Compound	Space group	System	Method	Remark	Result
β-Ga<sub>2</sub>O<sub>3</sub>	-	Al<sub>Ga</sub>–Fe<sub>Ga</sub>	r²SCAN	-	(+/0) charge transition level above the VBM 0.56 eV; (0/−) charge transition level above the VBM 3.18 eV
SeTeZn<sub>2</sub>	R3m	Al<sub>Zn</sub>, 3a site at (0, 0, 0)	HSE	-	(+/0) charge transition level above the VBM 1.53 eV; (+/0) charge transition level below the CBM 0.02 eV
monoclinic HfO<sub>2</sub>	P2<sub>1</sub>/c	Ag<sub>Hf</sub>	HSE	-	(2−/3−) charge transition level above the VBM 2.84 eV; (2−/3−) charge transition level below the CBM 2.87 eV
HfZrO4	Pc	Al on Hf's site next to Y on Hf's site, an ordered alloy	PBE0	the host may rearrange around Al_Hf–Y_Hf(0)	(0/2−) charge transition level above the VBM 1.88 eV
post-perovskite MgGeO3	Cmcm	Cr on Mg's site	HSE	further charges may be stable	(2+/+) charge transition level above the VBM 0.40 eV; (2+/+) charge transition level below the CBM 4.33 eV; (+/0) charge transition level above the VBM 3.55 eV; (+/0) charge transition level below the CBM 1.18 eV
YAB (Al<sub>3</sub>B<sub>4</sub>O<sub>12</sub>Y)	R32	Eu<sub>Y</sub>	HSE	-	(0/−) charge transition level above the VBM 4.03 eV; (0/−) charge transition level below the CBM 3.33 eV
LuBi(BO3)2	R-3	interstitial H	HSE	-	(+/−) charge transition level above the VBM 3.18 eV; (+/−) charge transition level below the CBM 2.07 eV
MgO<sub>2</sub>Zn	P3m1	Al<sub>Zn</sub>	r2SCAN with HSE06 band edges	-	(+/0) charge transition level above the VBM 3.46 eV; (+/0) charge transition level below the CBM 0.08 eV
As<sub>4</sub>BeSn<sub>2</sub>Zn	I-4	C<sub>As</sub>	DD-RSH-CAM	-	(0/−) charge transition level above the VBM 0.03 eV; (0/−) charge transition level below the CBM 1.19 eV
La<sub>2</sub>O<sub>4</sub>SeSi	Pbcm	Zr<sub>La</sub>, Wyck. 4d, x/a = 0.38, y/b = 0.54, z/c = 0.25	r2SCAN with HSE06 band edges	-	(+/0) charge transition level above the VBM 2.01 eV; (+/0) charge transition level below the CBM 1.75 eV; (0/−) charge transition level above the VBM 2.67 eV; (0/−) charge transition level below the CBM 1.08 eV; (−/2−) charge transition level above the VBM 3.13 eV; (−/2−) charge transition level below the CBM 0.63 eV
γ-Ca<sub>2</sub>O<sub>4</sub>Si	Pnma	Li<sub>Ca</sub>, 4a site at (0, 0, 0)	HSE	further charges may be stable	(+/0) charge transition level above the VBM 0.17 eV; (+/0) charge transition level below the CBM 5.77 eV; (0/−) charge transition level above the VBM 0.93 eV; (0/−) charge transition level below the CBM 5.02 eV
Ag<sub>2</sub>GaInSe<sub>4</sub>	I-4	V<sub>Ag</sub>, direct coordinates 0 0.5 0.25, Wyckoff symbol 2c	r2SCAN+rVV10 with HSE06 band edges	-	(0/−) charge transition level above the VBM 0.05 eV; (0/−) charge transition level below the CBM 1.13 eV
Be<sub>2</sub>N<sub>2</sub>Sr	I4/mcm	Eu<sub>Sr</sub>	HSE	-	(+/0) charge transition level above the VBM 1.35 eV; (+/0) charge transition level below the CBM 1.71 eV
Ca<sub>2</sub>O<sub>4</sub>Sn	Pbam	Nd<sub>Ca</sub>	HSE	4f levels left out	(+/0) charge transition level above the VBM 4.50 eV; (+/0) charge transition level below the CBM 0.04 eV
m-O<sub>2</sub>Zr	-	Si<sub>Zr</sub>–Ta<sub>Zr</sub>	PBE0	some electrons of Si_Zr–Ta_Zr(-2) may be the host's own	(−/2−) charge transition level above the VBM 5.35 eV
GeO<sub>8</sub>Si<sub>3</sub>	P3<sub>2</sub>21	P<sub>Si</sub>, Wyckoff position 3a (0.73, 0, 2/3)	r2SCAN with HSE06 band edges	-	(+/−) charge transition level above the VBM 5.17 eV; (+/−) charge transition level below the CBM 1.80 eV